Calculations on platinum replacing gallium in GaAs (charge +1, no free-carrier scattering, 1e20 defects/cm³) with r²SCAN + T-matrix and Boltzmann transport (remark: this method missed its lab check on dopants that give free carriers; the defect's scattering is probably a little low; rough, as its electronic state depends on the k-points; rough, as its distortion may be an artifact of one k-point; sensitive to a small gap between the defect's levels) yield an average rate of phonon scattering by defects at 0.5 THz from bond-stiffness changes alone of 3.1 ns⁻¹, an average rate of phonon scattering by defects at 1 THz from bond-stiffness changes alone of 280 ns⁻¹, an average rate of phonon scattering by defects at 1.5 THz from bond-stiffness changes alone of 99 ns⁻¹, an average rate of phonon scattering by defects at 2 THz from bond-stiffness changes alone of 56 ns⁻¹, an average rate of phonon scattering by defects at 3 THz from bond-stiffness changes alone of 71 ns⁻¹ and an average rate of phonon scattering by defects at 4 THz from bond-stiffness changes alone of 12 ns⁻¹.